DFT results

Calculations on the (101) surface of Ir4CoAl5 (space group P4/mmm) (11.6 Å film) with DFT (r2SCAN) yield a magnetic moment per atom of 0.04 μ_B/atom.